DFT results

- alpha-quartz SiO2, silicon-site chromium, most stable configuration of each charge state: r2SCAN meta-GGA (remark: not checked against measurements) V_rel (q = 0) 5.8 Å^3